compound  space group  system  theory  remark  aluminum-27 A-tensor principal value closest to zero [MHz]  ²⁷Al principal hyperfine constant A$_{ii}$ (middle in magnitude) [MHz]  ²⁷Al principal hyperfine constant A$_{ii}$ (largest in magnitude) [MHz]
corundum (alumina)  -  Hf$_\text{Al}$-V$_\text{O}$ complex, charge -2, spin 1/2, about C1 symmetry, nucleus: Al with 3 O at 1.78 to 1.88 Å, 2.57 Å from the atom with the most spin  DFT-HSE06  the isotropic part lacks core polarization  94.7  96.8  112
wurtzite AlN  P63mc  Hf on Al's site next to S on N's site, charge 0, spin 1, about C3v symmetry, nucleus: Al with 4 N at 1.86 to 1.96 Å, 2.78 Å from the atom with the most spin, mean of 3 alike  DFT-HSE06  the isotropic part lacks core polarization  4.00  4.33  5.48